* TaAl3 in I4/mmm, tetragonal, Al_Ta–V_Ta defect complex, D022 structure: r²SCAN (remark: not checked against measurements) migration volume (in the basal plane) 7.2 Å³, Vineyard attempt frequency (in the basal plane) 730 THz, magnitude of the saddle's imaginary frequency (in the basal plane) 3.0 THz
* Re2Al in I4/mmm, Re on Al's site paired with one Al vacancy: r²SCAN (remark: not checked against measurements; uses lower magnetic states in which it wasn't relaxed) migration volume (in the basal plane) 7.2 Å³, Vineyard attempt frequency (in the basal plane) 3.2 THz, magnitude of the saddle's imaginary frequency (in the basal plane) 7.8 THz
* Al3Pt2 in P-3m1, trigonal, Pt_Al–V_Al defect complex: r²SCAN (remark: not checked against measurements; its lowest form is 2 × Al vacancy plus Pt interstitial) migration volume (in the basal plane) 8.6 Å³, Vineyard attempt frequency (in the basal plane) 9.2 THz, magnitude of the saddle's imaginary frequency (in the basal plane) 2.7 THz
* CuAl2 in I4/mcm, Cu on Al's site paired with one Al vacancy: r²SCAN (remark: not checked against measurements; a lower path may exist) migration volume (in the basal plane) -1.1 Å³, Vineyard attempt frequency (in the basal plane) 42 THz, magnitude of the saddle's imaginary frequency (in the basal plane) 3.5 THz
* LuAl3 in Pm-3m, cubic, Lu interstitial: r²SCAN (remark: not checked against measurements; its lowest form is Lu on Al's site plus Al interstitial; a lower path may exist) migration volume 1.1 Å³, Vineyard attempt frequency 5.2 THz, magnitude of the saddle's imaginary frequency 1.2 THz
* TiSi in Pnma, orthorhombic, Si_Ti–V_Ti defect complex: r²SCAN (remark: not checked against measurements; its lowest form is 2 × Ti vacancy plus Si interstitial; a lower path may exist; uses lower magnetic states in which it wasn't relaxed) migration volume (along b) 2.7 Å³, Vineyard attempt frequency (along b) 28 THz, magnitude of the saddle's imaginary frequency (along b) 3.0 THz
* VSi2 in P6222, hexagonal, vanadium interstitial: r²SCAN (remark: not checked against measurements) migration volume (along c) 0.7 Å³, Vineyard attempt frequency (along c) 29 THz, magnitude of the saddle's imaginary frequency (along c) 3.0 THz
* YSi in Cmcm, orthorhombic, Si vacancy: r²SCAN (remark: not checked against measurements; a lower path may exist; uses lower magnetic states in which it wasn't relaxed) migration volume (along b) 20.4 Å³, Vineyard attempt frequency (along b) 22 THz, magnitude of the saddle's imaginary frequency (along b) 1.4 THz
* TiSi2 in Fddd, orthorhombic, Ti vacancy, with a the shortest axis and c the longest: r²SCAN (remark: not checked against measurements) migration volume (along a) 8.4 Å³, Vineyard attempt frequency (along a) 31 THz, magnitude of the saddle's imaginary frequency (along a) 4.7 THz
* TiAl2 in Cmmm, orthorhombic, Ti interstitial, with the a axis shorter than b: r²SCAN (remark: not checked against measurements; a lower path may exist; may not be converged with the cell's size; uses lower magnetic states in which it wasn't relaxed) migration volume (along c) -1.0 Å³, Vineyard attempt frequency (along c) 48 THz, magnitude of the saddle's imaginary frequency (along c) 3.4 THz
* YAl3 in P63/mmc, hexagonal, Al interstitial: r²SCAN (remark: not checked against measurements) migration volume (along c) -0.3 Å³, Vineyard attempt frequency (along c) 0.48 THz, magnitude of the saddle's imaginary frequency (along c) 2.4 THz
* RuSi in Pm-3m, cubic, Ru interstitial: r²SCAN (remark: not checked against measurements; a lower path may exist) migration volume 1.1 Å³, Vineyard attempt frequency 3.6 THz, magnitude of the saddle's imaginary frequency 1.4 THz
* ZrSi2 in Cmcm, orthorhombic, Zr interstitial: r²SCAN (remark: not checked against measurements; a lower path may exist) migration volume (along b) 11.1 Å³, Vineyard attempt frequency (along b) 13 THz, magnitude of the saddle's imaginary frequency (along b) 2.7 THz
* VAl3 in I4/mmm, tetragonal, vanadium interstitial, D022 structure: r²SCAN (remark: not checked against measurements; a lower path may exist; uses lower magnetic states in which it wasn't relaxed) migration volume (in the basal plane) 2.7 Å³, Vineyard attempt frequency (in the basal plane) 19 THz, magnitude of the saddle's imaginary frequency (in the basal plane) 1.8 THz
* Mo3Al8 in C2/m, monoclinic, Al–Mo vacancy pair, cell with β = 101°: r²SCAN (remark: not checked against measurements; a lower path may exist; uses lower magnetic states in which it wasn't relaxed; the path runs obliquely to this direction) migration volume (along a) 5.5 Å³, Vineyard attempt frequency (along a) 28 THz, magnitude of the saddle's imaginary frequency (along a) 3.2 THz
* CaSi2 in R-3m, interstitial Si: r²SCAN (remark: not checked against measurements) migration volume (in the basal plane) -3.8 Å³, Vineyard attempt frequency (in the basal plane) 4.0 THz, magnitude of the saddle's imaginary frequency (in the basal plane) 3.3 THz
* AlLi in Fd-3m, cubic, Li–Al vacancy pair: r²SCAN (remark: not checked against measurements; its lowest form is 2 × Li vacancy plus Li on Al's site; a lower path may exist) migration volume 3.4 Å³, Vineyard attempt frequency 19 THz, magnitude of the saddle's imaginary frequency 3.7 THz
* Al3Pd2 in P-3m1, trigonal, Al vacancy: r²SCAN (remark: not checked against measurements) migration volume (along c) 5.0 Å³, Vineyard attempt frequency (along c) 20 THz, magnitude of the saddle's imaginary frequency (along c) 4.2 THz
* NiSi in Pnma, Si vacancy: r²SCAN (remark: not checked against measurements) migration volume (along b) 0.4 Å³, Vineyard attempt frequency (along b) 20 THz, magnitude of the saddle's imaginary frequency (along b) 4.1 THz
* Pd2Si in P-62m, Si on Pd's site paired with one Pd vacancy: r²SCAN (remark: not checked against measurements; its lowest form is 2 × Pd vacancy plus Si interstitial; a lower path may exist; the crystal distorts easily, so it may depend on the cell) migration volume (in the basal plane) 6.7 Å³, magnitude of the saddle's imaginary frequency (in the basal plane) 2.1 THz
* AlPt in P213, cubic, Pt vacancy: r²SCAN (remark: not checked against measurements) migration volume 6.1 Å³, Vineyard attempt frequency 9.8 THz, magnitude of the saddle's imaginary frequency 2.5 THz
* Al5Mo in R-3c, Al on Mo's site paired with one Mo vacancy: r²SCAN (remark: not checked against measurements; uses lower magnetic states in which it wasn't relaxed) migration volume (along c) 4.4 Å³, Vineyard attempt frequency (along c) 310 THz, magnitude of the saddle's imaginary frequency (along c) 3.5 THz
* Os2Al3 in I4/mmm, interstitial Al: r²SCAN (remark: not checked against measurements; uses lower magnetic states in which it wasn't relaxed) migration volume (in the basal plane) 0.0 Å³, Vineyard attempt frequency (in the basal plane) 0.90 THz, magnitude of the saddle's imaginary frequency (in the basal plane) 0.9 THz
* Zr2Si in I4/mcm, tetragonal, Zr_Si–V_Si defect complex: r²SCAN (remark: not checked against measurements; a lower path may exist) migration volume (in the basal plane) 17.1 Å³, Vineyard attempt frequency (in the basal plane) 120 THz, magnitude of the saddle's imaginary frequency (in the basal plane) 3.8 THz